Task: estimate the PBEsol result for tetragonal AlIn5P6 in P-4m2 (remark: doubtful).
Answer: static dielectric constant κ 13.8

Q: What does PBEsol give for tetragonal strontium lanthanum gallate in I4mm (+2% uniaxial strain along [110])?
A: The static dielectric constant κ is 34.7.
Experiment gives unstrained SrLaGaO4 (tetragonal, I4/mmm) a static permittivity of 22 (approximate).

Task: estimate the LDA result for tetragonal Al2GaInN4 in I-4 (-2.4% uniaxial strain along [100]).
Answer: static dielectric constant κ 9.7

Task: estimate the r2SCAN+D3(BJ)-ATM result for w-BN in P63mc (-0.8% biaxial strain in the (10-10) plane).
Answer: static dielectric constant κ 6.7
Experiment gives unstrained BN (phase not stated) a static permittivity of 7.1 (298 K, from infrared measurement).